Computed values

At the PBEsol level, a single Cr atom adsorbed at a close-packed step of Ir(100) shows a ΔE(terrace → step foot) of -0.389 eV.

According to rev-vdW-DF2//r2SCAN+rVV10, ZrCl4 adsorbed on Ge(110), with one H on each top Ge atom (coverage 0.74 per nm², intact) (remark: not checked against measurements) has an adsorption energy, defined as E(adsorbate/surface) − E(surface) − E(free adsorbate) of -0.36 eV.

At the r2SCAN+rVV10 level, a neutral Si atom on Ga's site in clean GaAs(001)-c(4×4)β, strained by +3.0% in its plane (1.35 nm² cell) (remark: this method missed its lab check) shows a segregation energy from the ninth to the third atomic layer (negative if favourable) of -0.71 eV, a segregation energy from the ninth to the fifth atomic layer (negative if favourable) of -0.20 eV and a ΔE_seg, 9th → 7th atomic layer (< 0 if favourable) of -0.08 eV.

At the r2SCAN+rVV10 level, the reaction W-O + H2O → W-OH + H-O of one molecule with one W-O bond in WO₃ in non-crystalline form (site selected as typical, W–O distance 1.94 Å, first shell of 6 O for the attacked W and 2 W for the leaving O, W–O–W = 121°) (remark: barely checked against measurements; a learned potential made the glass; its cells are open ones, with large voids; probably about 0.2 eV too low, to judge by coupled cluster on molecules; the search is unsure in glasses with a metal; the highest of 2 saddles; a higher saddle may lie on the way) shows an E(TS) − E(free molecule) − E(empty glass) of 0.50 eV.

At the r2SCAN on HSE06 geometries level, a defect pair of silicon-site magnesium and silicon-site magnesium (Mg_Si–Mg_Si) in 4H-CSi (4H polytype, charge -1, spin 3/2, on the hexagonal site of Si and the quasi-cubic site of Si, about C1 symmetry, nucleus: Si with 4 C at 1.81 to 1.89 Å, 3.89 Å from the atom with the most spin) shows a spin density integrated over the atom's Voronoi cell of 0.002 electrons.

According to HSE06 on r2SCAN geometries, an O atom (bonded to 4 In at 2.09 to 2.49 Å) (the lower in coupling of 2 such) in a-In-Zn-O (cation ratio In:Zn = 5:1) (pristine structure from quench run 3) (remark: such values missed their lab check; a learned potential made the glass; the sign means little, as η is near 1) has an electric quadrupole coupling constant C_Q of the O-17 nucleus of -1.65 MHz.

According to harmonic transition-state theory on rev-vdW-DF2, the reaction Rh(EtCp)(chd)* + O* → Rh(chd)* + cyclo[C(CH2CH3)(O)CHCHCHCH]* on Rh(211) (chd: 1,3-cyclohexadiene) (remark: this method missed its lab check on barriers; an adsorbate's ring lies on the surface, and has nearly left its metal; a much lower path may exist; only an estimate, as no saddle converged) has a log10 of the forward rate constant in site⁻¹ s⁻¹ at 200 °C and unit coverages of -14.4, a log10 of the forward rate constant in site⁻¹ s⁻¹ at 300 °C and unit coverages of -9.5 and a log10 of the forward rate constant in site⁻¹ s⁻¹ at 400 °C and unit coverages of -6.0.

According to r2SCAN with half a core hole, an O atom (of a hydroxyl; neighbours In at 2.15 Å (which has 6 O), In at 2.24 Å (6 O), In at 2.39 Å (5 O); H at 0.981 Å; 0.98 Å from the defect) at interstitial H (charge +1; as a hydroxyl; nearest metals Ga at 2.6 Å, In at 2.6 Å, Ga at 2.7 Å, In at 2.8 Å and In at 3.0 Å) in amorphous oxide with a metal composition of In:Ga:Zn = 2:3:1 (remark: such values missed their lab check; a learned potential made the glass) has a chemical shift of the O K absorption edge onset vs. the same atom with the defect absent of 2.29 eV and an O K-edge NEXAFS centroid shift referenced to the same atom without the defect of 1.59 eV.

At the r2SCAN + T-matrix and Boltzmann transport level, gallium-site chromium (Cr_Ga) in alpha-Ga₂O₃ (RTA at 300 K, 1×10^20 uncharged defects per cm³, each with 3 unpaired electrons) (remark: this method missed its lab check; leaves out scattering by the defect's spin or reorientation) shows a frequency below which phonons carry 50% of the heat of 2.6 THz and a phonon mean free path (MFP) at which cumulative κ reaches 50% of the total of 69 nm.

At the r2SCAN level, an In atom (bonded to 6 O and 1 H; to 6 O without the defect; 2.04 Å from the defect) at interstitial H (charge -1; as H on metal; nearest metals Zn at 1.6 Å, In at 2.0 Å, In at 2.7 Å, Zn at 2.7 Å and Zn at 2.8 Å) in a-In-Zn-O (cation ratio In:Zn = 1:1) (remark: not checked against measurements; a learned potential made the glass; usually not the lowest form at this charge; includes a lasting rearrangement of the glass; without the cell's charged background, about 0.2 eV higher per unit of positive charge; with the core hole its sign may differ) shows an In 1s binding energy shift in the initial-state approximation, relative to the In mean in the pristine film of 0.15 eV and an initial-state ΔBE(In 1s) vs. the same atom without the defect of 0.58 eV.

At the HSE06 level, an interstitial silver atom (Agᵢ) in alpha-Al₂O₃ (lowest-energy structure taken separately for each charge) (remark: the same atoms are lower as another defect; the supercell may bias an open shell's anisotropy; not checked against measurements) shows a formation enthalpy change ΔHf of the defect (q = +3, EF = E_VBM) at -1.5% hydrostatic volumetric strain of 511 meV, a formation enthalpy change ΔHf of the defect (q = +3, EF = E_VBM) at +1.5% hydrostatic volumetric strain of -496 meV, a change in defect formation energy at -2% biaxial strain in the (001) plane for charge state +3, with the Fermi level at the VBM of 921 meV, a change in defect formation energy at +2% biaxial strain in the (001) plane for charge state +3, with the Fermi level at the VBM of -230 meV, a strain-induced shift in formation energy for the lowest-energy defect orientation, uniaxial stress along [100], -1% strain, q = +3, EF = E_VBM of 161 meV and a strain-induced shift in formation energy for the lowest-energy defect orientation, uniaxial stress along [100], +1% strain, q = +3, EF = E_VBM of -44 meV.

According to transition-state theory on HSE06-D3(BJ)//r2SCAN+rVV10 with a ωB97M-V cluster correction, the reaction O-InMe2* + H → O-InMe* + CH4 (ligand's removal by a hydrogen atom; following O-H* + InMe3 → O-InMe2* + CH4; the grafted In is bonded to one O and one OH of the surface) on α-cristobalite SiO₂(101) slab with 4.9 single Si–OH groups per square nanometer of surface (periodic cell with a 1.63 nm² cross section) (remark: not checked against measurements; a lower path may exist; an electron probably moves, or a bond changes, on adsorption; the surface has already gained unpaired spins; this method's largest rise lies between other states) has a log10 k for the surface reaction of the adsorbed reactant (k in s⁻¹, 100 °C) of 11.2, a log10 k for the surface reaction of the adsorbed reactant (k in s⁻¹, 200 °C) of 11.4 and a log10 k for the surface reaction of the adsorbed reactant (k in s⁻¹, 300 °C) of 11.6.

According to HSE06 on r2SCAN geometries, an O atom (bonded to 3 Ga at 1.88 to 1.90 Å) in amorphous In-Ga-Zn oxide (In:Ga:Zn = 1:4:1) (defect-free, quenched sample 6) (remark: such values missed their lab check; a learned potential made the glass) has an electric quadrupole coupling constant C_Q of the O-17 nucleus of 6.43 MHz.

At the HSE06-D3(BJ)//r2SCAN+rVV10 level, the etch step PF3(g) → F (on 1 Ga) + PF2 (on 1 As) (PF3 breaking its P-F bond) on uncovered GaAs (110) crystal face (periodic slab with a lateral area of 1.35 nm²) (remark: its k-points omit Γ, so the gap may be too wide) shows a computed electronic gap of the starting thin slab model, counting surface states of 2.03 eV, a slab valence band maximum (VBM) including surface states, relative to vacuum, before reaction of -5.70 eV, a slab conduction band minimum (CBM) including surface states, relative to vacuum, before reaction of -3.67 eV, a computed gap between the highest occupied and lowest unoccupied levels of the thin slab at the TS, including surface states of 2.01 eV and a computed post-reaction thin-slab bandgap (products adsorbed, surface states included) of 2.03 eV.

At the rev-vdW-DF2 level, an ordered monolayer of the thiol C6HF5S (R-SH → RS* + ½ H2, R = pentafluorophenyl) on bare (110)-oriented NiAl surface (molecules packed at 2.89 per nm², 1 to a cell) (remark: this kind of calculation missed its lab check; such changes were mostly too negative) shows a work function difference (coated minus uncoated) of 0.07 eV.

According to HISS, a defect pair of substitutional germanium and an interstitial nitrogen atom (Ge_Si–Nᵢ) in diamond cubic Si (total spin moment of 1 μB in the 0 charge state and 0 μB in the -1 charge state, with a metastable structure in the -1 charge state) (remark: such barriers missed their lab check, and real ones can be far lower) has a classical electron-capture energy barrier from the crossing of the configuration-coordinate curves, initial charge 0 of 0.03 eV, a nonradiative electron capture barrier in the Marcus approximation, charge state 0 before capture of 0.03 eV and an activation barrier for capture of a hole at charge -1, Marcus model of 1.33 eV.